DFT results

Mn2TiS4 (C2/m), (010) slab, 4.9 Å thick film by HSE06 (remark: doubtful: it includes the strain energy of another functional's geometry) => E_surf 0.8 J/m2
WRh3 (Pmmn), (100) surface, 8.6 Å film by HSE06 (remark: doubtful: it includes the strain energy of another functional's geometry) => E_surf 2.7 J/m2